Calculated properties

r²SCAN predicts that ZrFe2Al (Immm) (remark: doubtful) has a Voigt–Reuss–Hill shear modulus of 35.53 GPa, an E_Hill of 96.54 GPa, a ν_H of 0.359, a speed of sound (longitudinal, polycrystalline) of 5.038 km s⁻¹, a polycrystalline transverse sound velocity of 2.365 km s⁻¹ and a Debye temperature from elastic constants of 321.2 K.
optB86b-vdW gives Cd_Sb (site 2 of 2) in CaSb (#189) (1/18 substitution) (remark: doubtful: it includes the strain energy of another functional's geometry) a substitution energy of 0.8 eV.